We ran HSE06 on AuGe4 (space group Ccce) ((010) in-plane biaxial strain of +1.2%) and found that its mean atomic volume is 19.1 Å^3/atom.
When hexagonal zirconium monoxide is calculated with SCAN (remark: doubtful: it includes the strain energy of another functional's geometry), the formation energy from the elements is -2.99 eV per atom.
When carbon dioxide (space group P42/mnm) (pressurized to 6 GPa) is calculated with G0W0+BSE, the lowest direct exciton binding energy is 3.963 eV and the real part of the complex refractive index at 589 nm with excitonic effects is 1.600. As measured, CO2 (cubic) at ambient pressure has a refractive index of 1.4 (at 589 nm, solid CO2).
When SnGeIn2O5 (space group P3m1) is calculated with HSE06 (remark: doubtful: it includes the strain energy of another functional's geometry), the formation energy from the elements is -1.02 eV per atom.
We ran r²SCAN-L on ScCu5 (space group F-43m) and found that its density of states within about 0.2 eV of the Fermi energy is 0.619 states/eV per atom.
When Sr3PbCu2O6 (space group P-1) (ordered, space group P-1, 44% unlike pairs) is calculated with SCAN+rVV10 (remark: doubtful: it includes the strain energy of another functional's geometry), the formation energy from the elements is -2.06 eV per atom.
We ran r2SCAN on ScGe3S6H3 (space group R3m) and found that its calculated electronic band gap is 1.49 eV.
When K2WCl4I2 (space group I4/mmm) is calculated with LDA, the density of states within about 0.2 eV of the Fermi energy is 0.940 states/eV per atom.
When Zr2CoNiSi2 (space group C2/m) is calculated with HSE06, the density of states within about 0.2 eV of the Fermi energy is 0.367 states/eV per atom.
We ran MACE-MPA-0 (machine-learned potential) on ordered Ga0.2Al0.8P0.2As0.8 (space group R3m) and found that its polycrystalline shear modulus in the Voigt-Reuss-Hill approximation is 36.64 GPa, its Hill-averaged Young's modulus is 95.81 GPa, its elastic stiffness constant C11 is 141.6 GPa, its elastic stiffness constant C12 is 59.68 GPa, its elastic stiffness constant C13 is 48.99 GPa and its elastic stiffness constant C33 is 148.1 GPa.
We ran WC on Pd2CuSn4 (space group R-3m) and found that its mean atomic volume is 20.9 Å^3/atom.
We ran PBEsol on Ti4IrRh3As4 (space group P-43m) (keeping the Hf4IrRh3As4 lattice) and found that its compression modulus is 111 GPa.